DFT results

| compound | system | theory | length of the new Ge-F bond in the product [Å] |
|---|---|---|---|
| Ge(110) covered by 1 ML F (one per top Ge atom) | etch step (*Ge)(*GeF)GeF2 + F(g) → (*Ge)GeF3 + *GeF• (F• breaking the Ge-Ge chain bond; once the site has reacted with 1 F2), lateral cell area of 1.36 nm² | r2SCAN+rVV10 | 1.72 |